{"formula": "α-cristobalite SiO2(101) with a single-silanol density of 4.9 nm⁻²", "case": "band of the Si-O stretch of OH bonded to Si and Zr (one mode per cell) at the reacting site before the step Zr-O-H* + Hf(NMe2)4 → Zr-O-Hf(NMe2)3* + HNMe2 (earlier: ZrCl4 binds at O-H and loses Cl as HCl, then H2O replaces the grafted group's Cl with OH, releasing HCl (three times)), 1.6 nm² per periodic cell", "xc": "rev-vdW-DF2", "average length of the stretching bonds [Å]": 1.679}
{"formula": "β-phase Si3N4 (0001) surface with areal densities of 6.0 NH2/nm² and 6.0 NH/nm²", "case": "band of the less bonded N-H stretch of hydrogen-bonded NH2 bonded to Hf and Si (one mode per cell) at the reacting site after the step N-H* + HfI4 → N-HfI3* + HI, 1.5 nm² per periodic cell", "xc": "GGA-PBEsol", "remark": "the product may have lower forms", "average length of the stretching bonds [Å]": 1.034}
{"formula": "hydroxylated monoclinic HfO2(-111), with 2.3 terminal OH and 2.3 bridging OH per nm²", "case": "band of the antisymmetric Hf-O stretch of O bonded to four Hf (mixed with the symmetric Hf-O stretch of OH bonded to two Hf; Hf-O stretch of O bonded to C and Hf; one mode per cell) at the reacting site after the step O-H* + Hf(OMe)4 → O-Hf(OMe)3* + MeOH, 1.3 nm² cell", "xc": "GGA-PBEsol", "remark": "the product may have lower forms", "average length of the stretching bonds [Å]": 2.141}
{"formula": "InGaZnO4 (amorphous, surface OH: 6.9 nm⁻²)", "case": "band of the Ga-O stretch of OH bonded to Ga (mixed with the bend of OH bonded to two Zn; the lower in wavenumber of 2 such; 2 modes per cell) at the reacting site before the step O-H* + AlMe3 → O-AlMe2* + CH4, 1.2 nm² per periodic cell", "xc": "r²SCAN+rVV10", "remark": "one small patch, and a learned potential made the glass", "average length of the stretching bonds [Å]": 1.824, "k∥ (Cartesian, interatomic, along the bond) [eV/Å²]": 16.5, "contribution of the assigned motion to the band [%]": 49}
{"formula": "AlN(10-10) with 1 ML NH2 atop surface Al and 1 ML H atop surface N (one per site)", "case": "band of the Hf-N stretch of NH2 bonded to Hf (mixed with the antisymmetric Al-N stretch of NH bonded to three Al; one mode per cell) at the reacting site before the step N-H* + N-Hf(NH2)3* → (N)2Hf(NH2)2* + NH3 (earlier: HfCl4 binds at N-H and loses Cl as HCl, then NH3 replaces the grafted group's Cl with NH2, releasing HCl (three times)), 0.9 nm² per periodic cell", "xc": "r²SCAN+rVV10", "average length of the stretching bonds [Å]": 2.088, "k∥ (Cartesian, interatomic, along the bond) [eV/Å²]": 14.2}
{"formula": "Si0.5Ge0.5(100)-(2×1), with one H on each dimer atom", "case": "band of the antisymmetric C-H stretch of CH3 bonded to C (6 modes per cell) at the reacting site after the step Si-H* + Hf(NEtMe)4 → Si-Hf(NEtMe)3* + HNEtMe, 1.2 nm² cell", "xc": "r²SCAN+rVV10", "remark": "one random arrangement of the alloy; the product may have lower forms", "average length of the stretching bonds [Å]": 1.093, "k∥ (Cartesian, interatomic, along the bond) [eV/Å²]": 29.7}
{"formula": "surface-hydroxylated α-Al2O3(0001) with bridge-bonded OH at an areal density of 15.3 nm⁻²", "case": "band of the C-C stretch of CH bonded to two C (mixed with the bend of CH bonded to two C; the 2nd highest in wavenumber of 3 such; one mode per cell) at the reacting site after the step O-H* + SiPh(OMe)3 → O-SiPh(OMe)2* + MeOH, 1.4 nm² per periodic cell", "xc": "r²SCAN+rVV10", "remark": "the product may have lower forms", "average length of the stretching bonds [Å]": 1.399, "k∥ (Cartesian, interatomic, along the bond) [eV/Å²]": 30.7, "contribution of the assigned motion to the band [%]": 80}
{"formula": "otherwise H-terminated Si(111)", "case": "band of the symmetric Si-H stretch of SiH3 bonded to Si (2 modes per cell) at the reacting site after the step Si2H6(g) → SiH3* + SiH3* (at two neighbouring top atoms (bare Si and bare Si)), 1.2 nm² per periodic cell", "xc": "GGA-PBEsol", "remark": "the product may have lower forms", "average length of the stretching bonds [Å]": 1.500}